Simulation summary

aqueous cleavage of the Si-H bond of Si(SiH3)3-H (a cluster model of silicon) by F⁻ with NH4⁺, associative route in 1 M pre-associated etchant with 3 extra explicit solvent waters / PBE0-D3(BJ)/SMD//B3LYP-D4 (remark: this method missed its lab check; the change with temperature is unreliable) / per-bond log10 TST rate (rate in s⁻¹) for 1 M preassociated etchant at T = 80 °C: -2.8
undercoordinated Si atom (two bonds to O, one to Si, one dangling) near the boundary between SiO₂ and the (110) surface of Si₀.₇₅Ge₀.₂₅ strained to a Si substrate, 1.4 Å into the amorphous SiO2 from interface 1, total charge 0, reaction: Si-H + H2O → Si-OH + H2 / r2SCAN+rVV10 (remark: one path at one site in one model; not checked against measurements) / E_TS − E_IS: 1.65 eV
N_O defect in a-In-Ga-Zn-O with a cation ratio of In:Ga:Zn = 2:1:1, host O site (original neighbors: Ga 1.84 Å, Zn 1.86 Å, In 2.14 Å), Fermi level: CBM, references: 1/2 N₂, 1/2 O₂ / DD-PBE0 (remark: a learned potential made the glass; not checked against measurements, and a related check on crystals missed; one site in one model; includes a lasting rearrangement of the glass) / E^f (q = +1): 5.07 eV
a-InGaZnO₄ cooled at a rate of 3 × 10¹² K/s, O atom (neighbours Ga at 1.85 Å (which has 4 O), In at 2.14 Å (4 O), Zn at 2.17 Å (4 O), Zn at 2.48 Å (5 O); 1.66 Å from the defect) at an O vacancy (charge +1; the missing O was bonded to 1 In, 1 Ga and 1 Zn; nearest metals In at 1.8 Å, Ga at 2.2 Å, Zn at 2.2 Å, Zn at 2.8 Å and Ga at 3.0 Å) / r2SCAN (remark: not checked against measurements; a learned potential made the glass; it may ionize in a larger cell; this form is never the stable one in HSE06) / oxygen-17 isotropic hyperfine coupling (HFC): -77.0 MHz / smallest-magnitude ¹⁷O A-tensor principal component: -65.0 MHz / ¹⁷O HFC tensor principal value of intermediate magnitude: -65.0 MHz / ¹⁷O hyperfine principal value (largest in magnitude): -101 MHz
gaseous V(NH2)2⁻, quintet, anion of: diamidovanadium / ωB97X-D3(BJ) (remark: a ground state's spin is unsure; the ion may have a lower form) / Hirshfeld charge of the vanadium atom: -0.22 e / Hirshfeld charge per amido ligand: -0.39 e / V Hirshfeld spin population: 3.82 / Hirshfeld α − β electron population on each amido ligand: 0.09
bare Mo(110) surface, reaction IMe → C5H7N2* + H* (by C-H scission; IMe = 1,3-dimethylimidazol-2-ylidene), at a gas pressure of 10 Pa, in a 1.12 nm² simulation cell / transition-state theory on r2SCAN+rVV10 (remark: this method missed its lab check on sticking probabilities) / Arrhenius activation energy of the reaction from the adsorbed state at 250 °C: 0.81 eV / log₁₀ of the Arrhenius prefactor for the surface reaction starting from the adsorbed state, in s⁻¹, at 250 °C: 12.8 / log10(k/s⁻¹) from the adsorbed state at 250 °C: 5.0 / log10 of the back-reaction rate constant in s⁻¹ at 250 °C: -0.1 / log10 of the reactive sticking probability at 250 °C: 0.0
S at the Σ27 (115)[1-10] symmetric tilt grain boundary in fcc Cu, substituting on the most open Cu site, one solute atom per 1.00 nm² / r2SCAN (remark: this method missed its lab check) / dopant or impurity segregation energy, bulk Cu substitutional site as zero (negative if trapped): -0.20 eV
aluminum (Fm3̄m), ruthenium at a substitutional site (Ru_Al) / PBEsol + defect scattering theory / dρ_0/dc (c → 0): 5.62 μΩ cm per at.%